DFT results

3C-SiC [F-43m], Zn on Si's site, 3C polytype, charge -1, spin 1/2, about C3v symmetry, nucleus: C with 3 Si at 1.82 to 1.84 Å and 1 Zn at 2.01 Å, 3.36 Å from the atom with the most spin, mean of 3 alike by DD-PBE0 on HSE06 geometries → isotropic ¹³C hyperfine coupling a 4.16 MHz, axial ¹³C hyperfine coupling b (A∥ = a + 2b) 5.14 MHz, net spin on the atom (in its Voronoi cell) 0.047 electrons
cubic diamond (carbon), rhodium on a lattice site, charge 0, spin 1/2, about C3v symmetry, nucleus: C with 4 C at 1.48 to 1.55 Å, 4.34 Å from the atom with the most spin, mean of 3 alike by r2SCAN on HSE06 geometries (remark: in a test radical the isotropic part was over 25% off the all-electron value) → isotropic ¹³C hyperfine coupling a 11.3 MHz, axial ¹³C hyperfine coupling b (A∥ = a + 2b) 1.55 MHz